DFT results

[r2SCAN on HSE06 geometries] HfSiO4 (I41/amd), Y on Hf's site next to interstitial H, charge -1, spin 1/2, about C1 symmetry, nucleus: Y with 8 O at 2.22 to 2.41 Å and 1 H at 2.71 Å, part of the defect, 2.71 Å from the atom with the most spin (remark: this charge is never the stable one; the isotropic part lacks core polarization): A_iso(⁸⁹Y) = 2.72 MHz, A_dip(⁸⁹Y) (A∥ = A_iso + 2A_dip) = 0.07 MHz
[DD-PBE0 on HSE06 geometries] cubic Y2O3, nickel-for-yttrium substitution, charge -2, spin 1/2, on the Y site with 6 O at a mean 2.28 Å, about C1 symmetry, nucleus: Y with 6 O at 2.21 to 2.35 Å, 3.21 Å from the atom with the most spin (remark: hardly checked against measurements for such a metal; the isotropic part lacks core polarization): A_iso(⁸⁹Y) = 2.73 MHz, A_dip(⁸⁹Y) (A∥ = A_iso + 2A_dip) = 0.34 MHz
[DD-PBE0 on HSE06 geometries] corundum (Al2O3), lanthanum-for-aluminum substitution neighboring an yttrium-for-aluminum substitution, charge +1, spin 1/2, about C1 symmetry, nucleus: Y with 10 O at 2.02 to 3.06 Å, part of the defect, 2.51 Å from the atom with the most spin (remark: the isotropic part lacks core polarization): A_iso(⁸⁹Y) = 8.53 MHz, A_dip(⁸⁹Y) (A∥ = A_iso + 2A_dip) = -0.27 MHz
[PBEsol on HSE06 geometries] HfO2 (Pca21), Ta on Hf's site next to Y on Hf's site, charge -1, spin 1/2, about C1 symmetry, nucleus: Y with 7 O at 2.19 to 2.35 Å, part of the defect, 3.7 Å from the atom with the most spin (remark: hardly checked against measurements for such a metal; the electron may be partly the host's own; the isotropic part lacks core polarization): A_iso(⁸⁹Y) = -0.28 MHz, A_dip(⁸⁹Y) (A∥ = A_iso + 2A_dip) = -0.09 MHz